compound; space group; system; method; result
Cu2CdGeTe2S2; C2; interstitial Ni; the study of a defect (r2SCAN, against HSE06's band edges); "defect formation energy E_f (E_F at midgap, most favorable chemical potentials) 1.73 eV; ΔE_f of the interstitial (E_F at mid-gap, μ of the pure element) 1.19 eV"
Sr2Al2O5; Ima2; N on O's site; the study of a defect (r2SCAN+rVV10, against HSE06's band edges); defect formation energy E_f (E_F at midgap, most favorable chemical potentials) 1.66 eV
β-GaS; P63/mmc; interstitial Li; the study of a defect (r2SCAN+rVV10, against HSE06's band edges); "defect formation energy E_f (E_F at midgap, most favorable chemical potentials) 0.46 eV; ΔE_f of the interstitial (E_F at mid-gap, μ of the pure element) -1.20 eV"
CaGa2S4 (calcium gallium sulfide); P21/c; P replacing S (PS); the study of a defect (r2SCAN, against HSE06's band edges); defect formation energy E_f (E_F at midgap, most favorable chemical potentials) 1.53 eV
ordered AlSb0.75As0.25; P-43m; Mg replacing Al (MgAl); the study of a defect (r2SCAN+rVV10, against HSE06's band edges); defect formation energy E_f (E_F at midgap, most favorable chemical potentials) 0.42 eV
zinc-blende indium monophosphide; -; Cr replacing In (CrIn); the study of a defect (r2SCAN+rVV10, against HSE06's band edges); defect formation energy E_f (E_F at midgap, most favorable chemical potentials) 1.60 eV
lime (CaO); -; S interstitial (S(i)); the study of a defect (r2SCAN, against HSE06's band edges); "defect formation energy E_f (E_F at midgap, most favorable chemical potentials) 5.18 eV; ΔE_f of the interstitial (E_F at mid-gap, μ of the pure element) 4.34 eV"
Ruddlesden–Popper Sr3Ti2O7; I4/mmm; Rh replacing Ti (RhTi); the study of a defect (r2SCAN, against HSE06's band edges); defect formation energy E_f (E_F at midgap, most favorable chemical potentials) -0.19 eV
sinoite (disilicon dinitride oxide); -; Mg interstitial (Mg(i)); the study of a defect (r2SCAN, against HSE06's band edges); "defect formation energy E_f (E_F at midgap, most favorable chemical potentials) 2.63 eV; ΔE_f of the interstitial (E_F at mid-gap, μ of the pure element) 1.19 eV"
Cu2CdSnTe4; I-42m; interstitial Fe; the study of a defect (r2SCAN+rVV10, against HSE06's band edges); "defect formation energy E_f (E_F at midgap, most favorable chemical potentials) 2.00 eV; ΔE_f of the interstitial (E_F at mid-gap, μ of the pure element) 1.90 eV"
AlSiCN; P3m1; F interstitial (F(i)); the study of a defect (r2SCAN, against HSE06's band edges); "defect formation energy E_f (E_F at midgap, most favorable chemical potentials) 3.52 eV; ΔE_f of the interstitial (E_F at mid-gap, μ of the pure element) -1.15 eV"
AgMg2InSe4; Cm; Co interstitial (Co(i)); the study of a defect (r2SCAN+rVV10, against HSE06's band edges); "defect formation energy E_f (E_F at midgap, most favorable chemical potentials) 1.55 eV; ΔE_f of the interstitial (E_F at mid-gap, μ of the pure element) 1.46 eV"
Ge2As2Se5; P-3m1; Fe replacing As (FeAs); the study of a defect (r2SCAN+rVV10, against HSE06's band edges); "defect formation energy E_f (E_F at midgap, most favorable chemical potentials) -0.27 eV; ΔH_f of the defect at E_F = E_VBM + E_g/2 on its energetically preferred site, in its most favorable growth limit -0.27 eV"
TeSe; P1; Na interstitial (Na(i)); the study of a defect (r2SCAN+rVV10, against HSE06's band edges); "defect formation energy E_f (E_F at midgap, most favorable chemical potentials) 1.29 eV; ΔE_f of the interstitial (E_F at mid-gap, μ of the pure element) -0.95 eV"
Cd2OTe; I-42d; H interstitial (H(i)); the study of a defect (r2SCAN, against HSE06's band edges); defect formation energy E_f (E_F at midgap, most favorable chemical potentials) -0.01 eV
Cu2HgIn2S5; Cm; Ru on Hg's site; the study of a defect (r2SCAN, against HSE06's band edges); defect formation energy E_f (E_F at midgap, most favorable chemical potentials) 2.20 eV